compound & symmetry & system & functional & remark & result \\
\hline
B$_3$AlN$_2$P$_2$ & P3m1 & - & GGA-PBEsol & - & θ$_D$ from elastic constants 961.4 K \\
Ba$_2$ZnSb$_2$ & Ibam & -1% biaxial strain in the (001) plane & GGA-PBEsol & - & E$_{strain}$ 1.971 meV/atom; mean biaxial stress (tension positive) -0.899 GPa \\
TiVGeSi$_3$ & C2 & +1.6% uniaxial strain along [001], other dimensions held & PET-MAD-S 1.6 (machine-learned potential) & - & E$_{strain}$ 3.803 meV/atom; axial stress under uniaxial loading (tensile positive) 5.457 GPa \\
Al$_2$AsSb & F$\bar{4}$3m & - & DFT-LDA & doubtful: it includes the strain energy of another functional's geometry & ΔH$_f$ -0.3 eV per atom \\
MgTl$_2$C$_2$ & P$\bar{3}$m1 & - & rSCAN & - & D(E) averaged from about 0.2 eV below to about 0.2 eV above E$_F$ 0.263 states/eV per atom \\
Ga$_2$SeS & P3m1 & P3m1 order with 0% unlike pairs & DFT-LDA & doubtful: it includes the strain energy of another functional's geometry & configurational energy relative to the ordered P$\bar{6}$m2 structure containing 33% unlike pairs 0.169 meV/atom \\
Al4TeSeS2 & No. 156 & +1.5% biaxial strain parallel to (0001) & PBE+D3(BJ) & - & perpendicular strain ε$_⊥$ along the (0001) normal -0.911 % \\
Zn3Sb2O8 & C2/c & - & GGA-PBE & - & mass density 4.555 g/cm3; average distance from each atom to its closest neighbor 1.908 angstrom; lattice parameter a 8.931 angstrom; length of lattice vector b 6.233 angstrom; c-axis length 15.30 angstrom; cell angle beta (conventional cell) 103.7 ° \\
PbMg$_2$SeTe$_2$ & Imm2 & +2% uniaxial strain along [010] & HSE06@PBE & - & calculated direct band gap 2.176 eV \\
Cd$_3$SSe$_2$ & P$\bar{3}$m1 & - & r²SCAN & doubtful: the gap is so narrow that the bands may be crossed or inverted & calculated energy band gap 0.1 eV \\
Ga$_2$AlAs$_3$ & I$\bar{4}$m2 & - & rSCAN & - & electron effective mass m* 0.08 m_0 \\
YAl$_5$N$_6$ & C2/m & - & GGA-PBE & - & electron effective mass m* 0.38 m_0 \\
PTaF$_8$ & Cmmm & - & PBE+D3(BJ) & - & wavenumber of the lowest-lying optical phonon at the Brillouin zone centre (negative if imaginary) -240.9 cm⁻¹ \\
SiGe & P6$_3$/mmc & - & WC & doubtful: it includes the strain energy of another functional's geometry & relative energy vs. the P3m1 polymorph 274.4 meV/atom \\
Si$_5$C$_3$Ge$_2$ & I$\bar{4}$m2 & at 3 GPa & GFN1-xTB (tight binding) & - & V/N 15 Å³ per atom \\
Fe$_4$SnSi$_3$ & R3 & - & PET-OMat-S (machine-learned potential) & - & Hill-averaged shear modulus G$_H$ 87.35 GPa; modulus of elasticity (Hill average) 219.6 GPa; single-crystal elastic constant C11 273.4 GPa; single-crystal elastic constant C12 96.48 GPa; single-crystal elastic constant C13 87.64 GPa; single-crystal elastic constant C33 267.2 GPa \\